Calculated properties

* Rb5PF2 [P4/mmm]: PET-MAD-S 1.6 (machine-learned potential) (remark: doubtful: it relaxed to a cell whose proportions differ from the given one's by over 8%) volume per atom 35 Å^3/atom
* MnFeCoNi [P2/m], ε_biax = -1.5% in the (001) plane: DFT (PBE) net spin moment 1.2 μ_B/atom; vs expt.: unstrained MnFeCoNi (fcc, Fm-3m): saturation moment per atom = 0.19 μB (as-cast, not at 0 K)
* ordered Na0.75Li0.25I [R-3m]: DFT (PBE) electron band mass 0.28 m0
* KNaNiF4 [I4mm]: PET-OMat-S+D3(BJ) (machine-learned potential) wavenumber of the lowest-lying optical phonon at the Brillouin zone centre (negative if imaginary) -58.63 cm⁻¹
* Cd3ZnS3Se [R3m], ε_biax = +2.4% in the (10-10) plane: DFT (PBE) volume per atom 26 Å^3/atom
* LaCuOS [P4/nmm], ε_biax = +2% in the (001) plane: DFT (PBEsol) (remark: without LO-TO splitting) maximum zone-center phonon frequency (no LO-TO splitting) 447 cm⁻¹
* Co4NiSi10 [I4/m]: DFT (PBEsol) lattice parameter a 8.407 Å, unit cell dimension c 5.327 Å, density ρ 5.075 g/cm3, mean nearest-neighbour (NN) spacing 2.298 Å, d_min(Ni–first shell) 2.324 Å, maximum first-shell Ni–neighbour separation r_max 2.324 Å
* ordered Cd0.25Hg0.75Se [P-43m], ε_biax = -0.5% in the (001) plane: PET-MAD-S 1.6 (machine-learned potential) wavenumber of the lowest-lying optical phonon at the Brillouin zone centre (negative if imaginary) 13.20 cm⁻¹